Computed values

According to r2SCAN+rVV10, the band of the wag of SiH2 bonded to two O (mixed with the antisymmetric Si-O stretch of O bonded to Ga and Si; one mode per cell) at the reacting site after the step O-H* + O-SiH2(NHtBu)* → (O)2SiH2* + tBuNH2 (earlier: SiH2(NHtBu)2 binds at O-H and loses NHtBu as tBuNH2) on amorphous InGaZnO4 with 6.9 OH per nm² (1.2 nm² cell) (remark: such values missed their lab check in r2SCAN+rVV10; one small patch, and a learned potential made the glass; the product may have lower forms) has a ν̃_harm of 938 1/cm. According to r2SCAN, Ga-site vanadium in β-Ga<sub>2</sub>O<sub>3</sub> (C2/m) (most stable geometry for each charge state) (remark: not checked against measurements) has a defect relaxation volume in charge state +2 at E<sub>F</sub> = E<sub>VBM</sub> of 1.8 Å³, a defect relaxation volume in charge state +2 at E<sub>F</sub> = E<sub>CBM</sub> of 16.2 Å³, a formation energy shift per percent of tensile biaxial (001) strain, q = +2, at E<sub>F</sub> = E<sub>V</sub> of -35 meV/% and a formation energy strain slope, uniaxial tension ∥ [100], q = +2, E<sub>F</sub> − E<sub>VBM</sub> = 0 of -12 meV/%.